{"formula": "cubic YOs2 intermetallic", "sg": "Fd-3m, #227", "xc": "PBEsol+U", "volume [Å3/atom]": 17.6}
{"formula": "tetragonal TaNbPt intermetallic", "sg": "P4/nmm, #129", "xc": "LAK", "volume [Å3/atom]": 17.9}